First-principles data

Calculations on the (010) surface plane of orthorhombic CaYRhGa (Amm2) (film 8.1 angstroms in thickness) with r2SCAN yield a ⟨dNN⟩ of 2.687 Å, a slab thickness between the outermost nuclei of 6.452 Å and a shortest nearest-neighbor distance of 2.431 Å. With PBEsol, we obtain for a (110)-oriented slab of ScNi (ca. 9 Å thick, outermost nickel exchanged for copper) a ⟨dNN⟩ of 2.590 Å, a vertical distance between the top and bottom atoms of 6.900 Å and a substituent–host nearest-neighbor distance in the film of 2.625 Å. With PBEsol, we obtain for the (010) surface of MnBSi (P21/m) (7.1 Å film) a ⟨dNN⟩ of 1.933 Å, a slab thickness between the outermost nuclei of 5.978 Å and a shortest nearest-neighbor distance of 1.711 Å. With r2SCAN, we obtain for the (11-20) surface plane of trigonal Ti₃WAl₂C₂ (P3m1) (film 6.0 angstroms in thickness) a ⟨dNN⟩ of 2.194 Å, a slab thickness between the outermost nuclei of 4.642 Å and a shortest nearest-neighbor distance of 1.972 Å. With PBEsol, we obtain for a (110)-oriented slab of ScPt (ca. 14 Å thick, outermost platinum exchanged for palladium) a ⟨dNN⟩ of 2.744 Å, a vertical distance between the top and bottom atoms of 11.57 Å and a substituent–host nearest-neighbor distance in the film of 2.686 Å. Calculations on the (100) surface plane of tetragonal Y₂Sc₂CSb₂ (I4/mmm) (film 8.9 angstroms in thickness) with r2SCAN yield a ⟨dNN⟩ of 2.535 Å, a slab thickness between the outermost nuclei of 6.862 Å and a shortest nearest-neighbor distance of 2.192 Å. Calculations on the (001) surface of alpha-AgVO3 (C2/c) (5.3 Å film) with r2SCAN yield a ⟨dNN⟩ of 1.792 Å, a slab thickness between the outermost nuclei of 5.054 Å and a shortest nearest-neighbor distance of 1.653 Å. With r2SCAN, we obtain for the (110) surface plane of cubic CaLaZnIn (F-43m) (film 10.7 angstroms in thickness) a ⟨dNN⟩ of 3.182 Å, a slab thickness between the outermost nuclei of 8.301 Å and a shortest nearest-neighbor distance of 3.093 Å. With r2SCAN, we obtain for the (101) surface plane of tetragonal CsRu₂As₂ (I4/mmm) (film 11.6 angstroms in thickness) a ⟨dNN⟩ of 2.648 Å, a slab thickness between the outermost nuclei of 10.46 Å and a shortest nearest-neighbor distance of 2.354 Å. Calculations on the (010) surface plane of orthorhombic HfRuSi (Pnma) (film 4.0 angstroms in thickness) with r2SCAN yield a ⟨dNN⟩ of 2.477 Å, a slab thickness between the outermost nuclei of 2.633 Å and a shortest nearest-neighbor distance of 2.428 Å. Calculations on the (010) surface of ZrSb (Cmcm) (5.2 Å film) with r2SCAN yield a ⟨dNN⟩ of 2.904 Å, a slab thickness between the outermost nuclei of 3.721 Å and a shortest nearest-neighbor distance of 2.831 Å. With PBEsol, we obtain for the (110) surface plane of tetragonal Ti₄MnCo₅ (P4/mmm) (film 6.2 angstroms in thickness) a ⟨dNN⟩ of 2.433 Å, a slab thickness between the outermost nuclei of 4.300 Å and a shortest nearest-neighbor distance of 2.335 Å.